Computed values

We ran r2SCAN on Nb$_2$Mo$_5$ (space group No. 12) ((001) in-plane biaxial strain of -1.5%) and found that its a is 9.954 angstrom, its lattice constant b is 3.142 angstrom, its c-axis lattice parameter is 7.215 angstrom, its D$_{calc}$ is 9.899 g/cc, its ⟨d$_{NN}$⟩ is 2.713 angstrom and its shortest Mo–X distance (X in the first shell) is 2.682 angstrom.
When Na$_2$BeSnP$_2$ (space group No. 156) is calculated with SevenNet-l3i5 (machine-learned potential), the elastic stiffness constant C$_{44}$ is 8.99 GPa and the Poisson's ratio ν$_H$ in the Hill approximation is 0.299.
We ran r2SCAN on Tl$_2$GeSe$_3$ (space group No. 2) (+1.5% biaxial strain parallel to (001), zero out-of-plane strain) (remark: doubtful) and found that its electron effective mass is 0.47 m_0.
When C$_{13}$H$_{12}$N$_2$O$_2$ (space group No. 2) (+2.4% biaxial strain parallel to (001), zero out-of-plane strain) is calculated with HSE06+D3 (remark: doubtful: a label or description may not fit the structure that was computed), the longest C bond length in the first coordination shell is 1.517 angstrom.
When NbZrAl$_4$ (space group No. 216) is calculated with HSE06 (remark: doubtful: it includes the strain energy of another functional's geometry), the formation energy is -0.5 eV atom⁻¹.
When BiAs$_7$Te$_{12}$ (space group No. 6) is calculated with r2SCAN+D3(BJ) (remark: doubtful: the gap is so narrow that the bands may be inverted), the electron effective mass is 0.14 m_0.
When Pb$_3$HgSnS$_5$ (space group No. 160) is calculated with PBEsol, the formation energy is -0.4 eV atom⁻¹.
We ran r2SCAN on NbMnFeGa (space group P-43m) and found that its magnetic moment is 1.3 μ_B/atom.
We ran TM on AgCu4In3 (space group P3m1) and found that its density of states N(E) averaged over approximately E$_F$ ± 0.2 eV is 0.341 states/eV per atom.
When orthorhombic tridymite (silicon(IV) oxide) (space group No. 20) (+3.6% shear, axes [001] and [100]) is calculated with PBEsol (remark: doubtful), the harmonic average of the effective mass of holes over crystal directions is 2.378 m_0.
We ran r2SCAN on NbV4Rh5 (space group P4/mmm) (+2.4% uniaxial strain along [100]) and found that its c-axis lattice parameter is 18.17 angstrom, its D$_{calc}$ is 9.605 g/cc, its ⟨d$_{NN}$⟩ is 2.640 angstrom, its shortest Nb–X distance (X in the first shell) is 2.741 angstrom, its longest Nb bond length in the first coordination shell is 2.829 angstrom and its mean transverse strain ε$_{trans}$ is -0.669 %.
We ran PET-OMat-S (machine-learned potential) on ZrPt$_4$Au$_4$ (space group No. 139) and found that its polycrystalline shear modulus in the Voigt-Reuss-Hill approximation is 44.86 GPa, its aggregate Young's modulus Y (VRH) is 124.4 GPa, its elastic stiffness constant C$_{11}$ is 252.3 GPa, its elastic stiffness constant C$_{12}$ is 146.0 GPa, its elastic stiffness constant C$_{13}$ is 160.8 GPa and its elastic stiffness constant C$_{33}$ is 215.5 GPa.